First-principles data

wz-Al0.75Sc0.25N:Zn,Si with 4.17% Zn and 4.17% Si as percentages of all cation sites, zero external stress, random alloy modelled by one Al32Sc12Si2Zn2N48 SQS, no domain walls by HSE06 hybrid DFT (remark: not checked against measurements) → piezoelectric constant e33 2.21 C/m², piezoelectric constant e31 -0.69 C/m², piezoelectric constant e15 -0.28 C/m², piezoelectric constant e31,f of a clamped film -1.83 C/m²
wz-GaN:Be,Ti with 16.7% Be and 16.7% Ti as percentages of all cation sites, zero external stress, random alloy modelled by one Ga32Be8Ti8N48 SQS, no domain walls by r²SCAN+rVV10 (remark: not checked against measurements) → piezoelectric constant e33 1.21 C/m², piezoelectric constant e31 -0.31 C/m², piezoelectric constant e15 -0.14 C/m², piezoelectric constant e31,f of a clamped film -0.74 C/m²
Ga-doped wurtzite Al0.75Sc0.25N with Ga on 25% of cation sites, zero external stress, random alloy modelled by one Al24Sc12Ga12N48 SQS, no domain walls by r2SCAN meta-GGA (remark: not checked against measurements) → piezoelectric constant e33 1.84 C/m², piezoelectric constant e31 -0.62 C/m², piezoelectric constant e15 -0.27 C/m², piezoelectric constant e31,f of a clamped film -1.48 C/m²
wurtzite AlN with Be on 12.5% of the cation sites and Zr on 12.5% of the cation sites, stress-free, one quasi-random Al36Be6Zr6N48 cell, single domain by DFT (PBEsol) (remark: not checked against measurements; linear only in small strains; functionals disagree widely) → piezoelectric constant e33 2.42 C/m²
Tb-substituted polar orthorhombic HfO2 with Tb on 12.5% of cation sites and 3.12% of the O sites vacant to compensate it, fully relaxed (zero stress), one Hf28Tb4O62 SQS realization, single ferroelectric domain, Voigt axes 1 ∥ long lattice vector and 3 ∥ P counted from fluorite by DFT-LDA (remark: not checked against measurements) → piezoelectric constant e33 -0.85 C/m², piezoelectric constant e31 0.17 C/m², piezoelectric constant e32 -0.99 C/m², piezoelectric constant e15 0.32 C/m², piezoelectric constant e24 0.79 C/m²
wurtzite AlN with B on 2.08% of the cation sites, stress-free, one quasi-random Al47BN48 cell, single domain by r²SCAN+rVV10 (remark: not checked against measurements) → piezoelectric constant e33 1.49 C/m², piezoelectric constant e31 -0.59 C/m², piezoelectric constant e15 -0.29 C/m², piezoelectric constant e31,f of a clamped film -1.00 C/m²
polar orthorhombic (Pca21) HfO2 with Si on 6.25% of the cation sites, film orientation (001), biaxial strain +1%, alloy model: one Hf30Si2O64 SQS, domain state: single, tensor axes: 1 = long axis, 3 = P direction from the fluorite reference by r²SCAN+rVV10 (remark: not checked against measurements; the polar phase is strongly distorted) → piezoelectric constant e33 -1.88 C/m², piezoelectric constant e31 -2.66 C/m², piezoelectric constant e32 -1.37 C/m², piezoelectric constant e15 -0.62 C/m², piezoelectric constant e24 0.63 C/m²
polar orthorhombic (Pca21) ZrO2 with Ce on 12.5% of the cation sites, (001) film at 0% biaxial strain, one quasi-random Zr28Ce4O64 cell, single domain, axis 1 the long one and 3 along the polarization as counted from fluorite by DFT-LDA (remark: not checked against measurements) → piezoelectric constant e33 -1.87 C/m², piezoelectric constant e31 -0.80 C/m², piezoelectric constant e32 -1.53 C/m², piezoelectric constant e15 -0.05 C/m², piezoelectric constant e24 0.80 C/m²
cation-codoped polar orthorhombic ZrO2 containing La (12.5% of cation sites) and Ta (12.5% of cation sites), fully relaxed (zero stress), one Zr24La4Ta4O64 SQS realization, single ferroelectric domain, Voigt axes 1 ∥ long lattice vector and 3 ∥ P counted from fluorite by r2SCAN meta-GGA (remark: not checked against measurements; the polar phase is strongly distorted; functionals disagree widely) → piezoelectric constant e33 -0.93 C/m²
Gd-doped wurtzite GaN with Gd on 16.7% of cation sites, (0001)-oriented film at -2% biaxial strain, single Ga40Gd8N48 special quasirandom structure, monodomain by DFT-LDA (remark: not checked against measurements) → piezoelectric constant e33 0.80 C/m², piezoelectric constant e31 -0.67 C/m², piezoelectric constant e15 -0.50 C/m², piezoelectric constant e31,f of a clamped film -0.98 C/m²
Sc-substituted polar orthorhombic Hf0.5Zr0.5O2 with Sc on 6.25% of cation sites and 1.56% of the O sites vacant to compensate it, film orientation (111), biaxial strain +1%, alloy model: one Hf15Zr15Sc2O63 SQS, domain state: single, tensor axes: 1 = long axis, 3 = P direction from the fluorite reference by r2SCAN meta-GGA (remark: not checked against measurements) → piezoelectric constant e33 -1.08 C/m², piezoelectric constant e31 -1.99 C/m², piezoelectric constant e32 -1.58 C/m², piezoelectric constant e15 -0.31 C/m², piezoelectric constant e24 0.67 C/m²
polar orthorhombic (Pca21) Hf0.5Zr0.5O2 with La on 6.25% of the cation sites and compensating vacancies on 1.56% of the O sites, (001) film at +3% biaxial strain, one quasi-random Hf15Zr15La2O63 cell, single domain, axis 1 the long one and 3 along the polarization as counted from fluorite by r²SCAN+rVV10 (remark: not checked against measurements) → piezoelectric constant e33 -2.67 C/m², piezoelectric constant e31 -4.51 C/m², piezoelectric constant e32 -2.66 C/m², piezoelectric constant e15 -0.87 C/m², piezoelectric constant e24 0.14 C/m²
polar orthorhombic (Pca21) HfO2, (001) film at +3% biaxial strain, single domain, axis 1 the long one and 3 along the polarization as counted from fluorite by r²SCAN+rVV10 (remark: not checked against measurements) → piezoelectric constant e33 -2.46 C/m², piezoelectric constant e31 -3.98 C/m², piezoelectric constant e32 -2.14 C/m², piezoelectric constant e15 -0.80 C/m², piezoelectric constant e24 0.28 C/m²
Ga-doped wurtzite Al0.75Sc0.25N with Ga on 8.33% of cation sites, (0001)-oriented film at -1% biaxial strain, single Al32Sc12Ga4N48 special quasirandom structure, monodomain by r²SCAN+rVV10 (remark: not checked against measurements) → piezoelectric constant e33 1.83 C/m², piezoelectric constant e31 -0.73 C/m², piezoelectric constant e15 -0.35 C/m², piezoelectric constant e31,f of a clamped film -1.58 C/m²
Ga-substituted polar orthorhombic Hf0.5Zr0.5O2 with Ga on 12.5% of cation sites and 3.12% of the O sites vacant to compensate it, fully relaxed (zero stress), one Hf14Zr14Ga4O62 SQS realization, single ferroelectric domain, Voigt axes 1 ∥ long lattice vector and 3 ∥ P counted from fluorite by r²SCAN+rVV10 (remark: not checked against measurements) → piezoelectric constant e33 -1.40 C/m², piezoelectric constant e31 -1.51 C/m², piezoelectric constant e32 -1.61 C/m², piezoelectric constant e15 -0.15 C/m², piezoelectric constant e24 0.61 C/m²
wz-ZnO:Li,Al with 8.33% Li and 8.33% Al as percentages of all cation sites, zero external stress, random alloy modelled by one Zn40Li4Al4O48 SQS, no domain walls by HSE06 hybrid DFT (remark: not checked against measurements) → piezoelectric constant e33 1.04 C/m², piezoelectric constant e31 -0.57 C/m², piezoelectric constant e15 -0.40 C/m², piezoelectric constant e31,f of a clamped film -1.07 C/m²